DFT results

ZnS (P3m1, #156) by HSE06@PBE -> calculated energy gap 3.43 eV [lab value: ZnS (phase not stated): band gap 3.6 eV (300 K)]
CdZn₂Sc₂O₆ (R3m, #160) by SevenNet-0 (machine-learned potential) -> cell volume per atom 13.3 A^3/atom
Hf₃Se₅S, two-dimensional (2D) nanosheet by HSE06@PBE -> ionization potential 6.13 eV
SnSi₂ (P3̄m1, #164), on the lattice of GeSi2 by DFT (LDA) -> DOS within ~0.2 eV of EF 0.238 states/eV per atom
low cristobalite (SiO₂), at 1.5 GPa by DFT-PBEsol -> me* 0.51 m0 [lab value: SiO2 (amorphous): electron mass 0.5 m_e (film, tunnelling effective mass, thermally grown thin oxide, Fowler-Nordheim tunnelling)]
Sr₂ZrHfO₆ (P4/mmm, #123) by DFT-PBE -> cell volume per atom 14.4 A^3/atom
Sr3BPO3 (P63/mmc), on the lattice of Ba3BPO3 by SevenNet-0 (machine-learned potential) -> C44 12.86 GPa, νH 0.284, longitudinal wave velocity of the polycrystalline aggregate 3.982 km s⁻¹, polycrystalline transverse sound velocity 2.188 km s⁻¹, Debye temperature ΘD from the average sound velocity 255.1 K
CuSn₃O₄ (P4mm, #99), +1% biaxial strain in the (001) plane by SCAN -> calculated energy gap 0.00 eV